Computed values

Compound & Symmetry & Method & Remark & Result \\
\hline
Ga6AlPSb6 & Imm2 & r2SCAN+rVV10 & doubtful & CBM effective mass 0.07 mₑ \\
CaTiRhP2 & I-4m2 & TM & - & density of states N(E) averaged over approximately EF ± 0.2 eV 0.828 states/eV per atom \\
Y6Cu2ZnAg3 & I4mm & PBEsol & - & atomic volume 21.8 A^3/atom \\
CrPtGa & P3m1 & HSE06 & - & wavenumber of the lowest-lying optical phonon at the Brillouin zone centre (negative if imaginary) 62.92 1/cm \\